Simulation summary

formula	system	theory	remark	result
MoSe2 (2H polytype, P63/mmc) containing 3.2×10²⁰ P atoms per cm³ on 1% of its Se lattice sites	layered bulk crystal, periodic neutral dopants, pristine r2SCAN+rVV10 cell, no SOC	LAK on r²SCAN+rVV10 geometries	the same calculation in HSE06 missed its lab check	theoretical band gap change of the undoped host at the same hole concentration in a jellium background 0.001 eV; hole optical effective mass (undoped host, same hole concentration, jellium background) 0.945 m0; bare plasma frequency ωp of the pristine host at equal hole density in a uniform neutralising background 0.686 eV
F-43m ZnSe host with iodine incorporated at 3.12% of the selenium lattice positions (6.9×10²⁰ cm⁻³)	neutral dopants in a periodic supercell, undoped r2SCAN lattice parameters, without SOC	LAK on r²SCAN geometries	the same calculation in HSE06 missed its lab check	theoretical band gap change of the undoped host at the same electron concentration in a jellium background -0.006 eV
InGaZnO4 (R3m) with Sc on 6.25% of the Zn sites (7.7×10²⁰ cm⁻³)	crystal with Ga and Zn in separate layers, periodic array of neutral dopants, at the undoped r2SCAN lattice, no spin-orbit coupling	LAK on r²SCAN geometries	the same calculation in HSE06 missed its lab check	theoretical band gap change of the undoped host at the same electron concentration in a jellium background 0.010 eV; absorption-edge upshift ΔE (undoped host + jellium, same electron concentration n) 0.990 eV; optical effective mass of the undoped host with the same number of electrons added in a jellium background 0.393 m0; unscreened plasma frequency of the undoped host with the same number of electrons in a jellium background 1.64 eV
C-doped InAlP2 (P4̅m2), 1.56% C_P, 3.4×10²⁰ cm⁻³	periodically doped ordered alloy, neutral impurities, r2SCAN cell parameters from before doping, excluding SOC	TASK on r²SCAN geometries	the same calculation in HSE06 missed its lab check; the band edge that is followed isn't the host's outermost in this method	theoretical band gap change of the undoped host at the same hole concentration in a jellium background 0.016 eV
rutile GeO2 (P42/mnm) with F on 1.04% of the O sites (7.5×10²⁰ cm⁻³)	periodic array of neutral dopants, at the undoped r2SCAN lattice, no spin-orbit coupling	LAK on r²SCAN geometries	the same calculation in HSE06 missed its lab check	theoretical band gap change of the undoped host at the same electron concentration in a jellium background 0.003 eV; absorption-edge upshift ΔE (undoped host + jellium, same electron concentration n) 1.027 eV; optical effective mass of the undoped host with the same number of electrons added in a jellium background 0.415 m0; unscreened plasma frequency of the undoped host with the same number of electrons in a jellium background 1.57 eV
F-43m AlSb host with silicon incorporated at 1.56% of the antimony lattice positions (2.7×10²⁰ cm⁻³)	periodic dopant array, charge state q = 0, cell fixed to the undoped r2SCAN+rVV10 lattice, no SOC	TASK on r²SCAN geometries	the same calculation in HSE06 missed its lab check	theoretical band gap change of the undoped host at the same hole concentration in a jellium background 0.010 eV; hole optical effective mass (undoped host, same hole concentration, jellium background) 0.395 m0; bare plasma frequency ωp of the pristine host at equal hole density in a uniform neutralising background 0.967 eV
α-Ga2O3 (R-3c) doped with Sn on 6.25% of the Ga sites (2.6×10²¹ cm⁻³)	neutral dopants in a periodic supercell, undoped r2SCAN lattice parameters, without SOC	HSE06 on r²SCAN geometries	this method missed its lab check	theoretical band gap change of the undoped host at the same electron concentration in a jellium background -0.249 eV; optical effective mass of the undoped host with the same number of electrons added in a jellium background 0.492 m0; unscreened plasma frequency of the undoped host with the same number of electrons in a jellium background 2.70 eV
F-43m AlP host with selenium incorporated at 1.56% of the phosphorus lattice positions (3.8×10²⁰ cm⁻³)	neutral dopants in a periodic supercell, undoped r2SCAN lattice parameters, without SOC	HSE06 on r²SCAN geometries	this method missed its lab check	theoretical band gap change of the undoped host at the same electron concentration in a jellium background -0.024 eV; optical effective mass of the undoped host with the same number of electrons added in a jellium background 0.371 m0; unscreened plasma frequency of the undoped host with the same number of electrons in a jellium background 1.19 eV
AlAs (F-43m) with Zn on 1.56% of the Al sites (3.4×10²⁰ cm⁻³)	periodic array of neutral dopants, at the undoped r2SCAN lattice, no spin-orbit coupling	LAK on r²SCAN geometries	the same calculation in HSE06 missed its lab check	theoretical band gap change of the undoped host at the same hole concentration in a jellium background 0.011 eV; hole optical effective mass (undoped host, same hole concentration, jellium background) 0.554 m0; bare plasma frequency ωp of the pristine host at equal hole density in a uniform neutralising background 0.922 eV
F-43m InSb host with germanium incorporated at 3.12% of the antimony lattice positions (4.5×10²⁰ cm⁻³)	periodic dopant array, charge state q = 0, cell fixed to the undoped r2SCAN+rVV10 lattice, no SOC	DFT-r2SCAN	the same calculation in HSE06 missed its lab check	theoretical band gap change of the undoped host at the same hole concentration in a jellium background 0.004 eV; absorption-edge blueshift for the pristine host with as many holes and a uniform compensating background 0.407 eV; hole optical effective mass (undoped host, same hole concentration, jellium background) 0.377 m0; bare plasma frequency ωp of the pristine host at equal hole density in a uniform neutralising background 1.28 eV
MgZnO2 (Pmc2₁) with 1.56% H on the O site, 6.6×10²⁰ H atoms/cm³	ordered alloy, periodic array of neutral dopants, site beside 2 Mg and 2 Zn, at the undoped r2SCAN lattice, site symmetry m, no spin-orbit coupling	DFT-r2SCAN	the same calculation in HSE06 missed its lab check; another form is close in energy, and other methods may prefer it	theoretical band gap change of the undoped host at the same electron concentration in a jellium background -0.014 eV; absorption-edge upshift ΔE (undoped host + jellium, same electron concentration n) 0.747 eV; optical effective mass of the undoped host with the same number of electrons added in a jellium background 0.438 m0; unscreened plasma frequency of the undoped host with the same number of electrons in a jellium background 1.44 eV
GaSb (F-43m) with Se on 3.12% of the Sb sites (5.5×10²⁰ cm⁻³)	periodic array of neutral dopants, at the undoped r2SCAN+rVV10 lattice, no spin-orbit coupling	TASK on r²SCAN geometries	the same calculation in HSE06 missed its lab check	theoretical band gap change of the undoped host at the same electron concentration in a jellium background -0.003 eV
ZnSe:Al (F-43m, [Al] = 1.4×10²¹ cm⁻³, 6.25% of the Zn sublattice)	neutral dopants in a periodic supercell, undoped r2SCAN lattice parameters, without SOC	LAK on r²SCAN geometries	the same calculation in HSE06 missed its lab check	theoretical band gap change of the undoped host at the same electron concentration in a jellium background -0.012 eV
Be-substituted InAlP2 (P-4m2, 12.5% of the In sublattice, dopant concentration 1.4×10²¹ cm⁻³)	periodically doped ordered alloy, neutral impurities, r2SCAN cell parameters from before doping, excluding SOC	LAK on r²SCAN geometries	the same calculation in HSE06 missed its lab check	theoretical band gap change of the undoped host at the same hole concentration in a jellium background 0.048 eV; hole optical effective mass (undoped host, same hole concentration, jellium background) 0.740 m0; bare plasma frequency ωp of the pristine host at equal hole density in a uniform neutralising background 1.59 eV
Zn2SnO4 (P4122) with 6.25% of the Sn atoms replaced by Sb (7.7×10²⁰ cm⁻³)	neutral dopants in a periodic supercell, undoped r2SCAN lattice parameters, without SOC	TASK on r²SCAN geometries	the same calculation in HSE06 missed its lab check	theoretical band gap change of the undoped host at the same electron concentration in a jellium background -0.028 eV; absorption-edge upshift ΔE (undoped host + jellium, same electron concentration n) 0.858 eV; optical effective mass of the undoped host with the same number of electrons added in a jellium background 0.414 m0; unscreened plasma frequency of the undoped host with the same number of electrons in a jellium background 1.60 eV
2H-MoSe2 (P63/mmc) with Cl on 2.08% of the Se sites (6.7×10²⁰ cm⁻³)	bulk layered crystal, periodic array of neutral dopants, at the undoped r2SCAN+rVV10 lattice, site symmetry 3m, no spin-orbit coupling	HSE06 on r²SCAN+rVV10 geometries	this method missed its lab check; another form is close in energy, and other methods may prefer it	theoretical band gap change of the undoped host at the same electron concentration in a jellium background -0.014 eV
GaAs (F-43m) with Hg on 3.12% of the Ga sites (6.9×10²⁰ cm⁻³)	periodic array of neutral dopants, at the undoped r2SCAN lattice, no spin-orbit coupling	HSE06 on r²SCAN geometries	this method missed its lab check	theoretical band gap change of the undoped host at the same hole concentration in a jellium background -0.017 eV; absorption-edge blueshift for the pristine host with as many holes and a uniform compensating background 0.424 eV; hole optical effective mass (undoped host, same hole concentration, jellium background) 0.401 m0; bare plasma frequency ωp of the pristine host at equal hole density in a uniform neutralising background 1.54 eV
F-43m BAs host with silicon incorporated at 1.56% of the boron lattice positions (5.7×10²⁰ cm⁻³)	neutral dopants in a periodic supercell, undoped r2SCAN lattice parameters, without SOC	DFT-r2SCAN	the same calculation in HSE06 missed its lab check	theoretical band gap change of the undoped host at the same electron concentration in a jellium background -0.005 eV; optical effective mass of the undoped host with the same number of electrons added in a jellium background 0.330 m0; unscreened plasma frequency of the undoped host with the same number of electrons in a jellium background 1.54 eV
BAs (F-43m) with Mg on 1.56% of the B sites (5.7×10²⁰ cm⁻³)	periodic array of neutral dopants, at the undoped r2SCAN lattice, no spin-orbit coupling	LAK on r²SCAN geometries	the same calculation in HSE06 missed its lab check	theoretical band gap change of the undoped host at the same hole concentration in a jellium background 0.009 eV; hole optical effective mass (undoped host, same hole concentration, jellium background) 0.338 m0; bare plasma frequency ωp of the pristine host at equal hole density in a uniform neutralising background 1.53 eV
2H-WSe2 (P63/mmc) with Cl on 2.08% of the Se sites (6.7×10²⁰ cm⁻³)	bulk layered crystal, periodic array of neutral dopants, at the undoped r2SCAN+rVV10 lattice, no spin-orbit coupling	TASK on r²SCAN+rVV10 geometries	the same calculation in HSE06 missed its lab check	theoretical band gap change of the undoped host at the same electron concentration in a jellium background -0.006 eV
crystalline Si3Ge (P-4m2) with 1.9×10²⁰ cm⁻³ of Bi impurities at 1.56% Ge-site occupancy	periodically doped ordered alloy, neutral impurities, r2SCAN cell parameters from before doping, excluding SOC	LAK on r²SCAN geometries	the same calculation in HSE06 missed its lab check	theoretical band gap change of the undoped host at the same electron concentration in a jellium background 0.002 eV
MgZnO2 (Pmc21) with Ce on 6.25% of the Zn sites (1.3×10²¹ cm⁻³)	ordered alloy, periodic array of neutral dopants, at the undoped r2SCAN lattice, no spin-orbit coupling	LAK on r²SCAN geometries	the same calculation in HSE06 missed its lab check	theoretical band gap change of the undoped host at the same electron concentration in a jellium background -0.011 eV; absorption-edge upshift ΔE (undoped host + jellium, same electron concentration n) 1.085 eV; optical effective mass of the undoped host with the same number of electrons added in a jellium background 0.504 m0; unscreened plasma frequency of the undoped host with the same number of electrons in a jellium background 1.90 eV
F-43m GaSb host with silicon incorporated at 3.12% of the gallium lattice positions (5.5×10²⁰ cm⁻³)	periodic dopant array, charge state q = 0, cell fixed to the undoped r2SCAN+rVV10 lattice, no SOC	TASK on r²SCAN geometries	the same calculation in HSE06 missed its lab check	theoretical band gap change of the undoped host at the same electron concentration in a jellium background -0.003 eV
Ge (Fd-3m) doped with 1.56 at.% substitutional Zn (6.8×10²⁰ cm⁻³)	periodically repeated neutral dopants, lattice constants fixed at the undoped r2SCAN values, no SOC, L-point conduction band edge	TASK on r²SCAN geometries	the same calculation in HSE06 missed its lab check; the band edge that is followed isn't the host's outermost in this method	theoretical band gap change of the undoped host at the same hole concentration in a jellium background 0.017 eV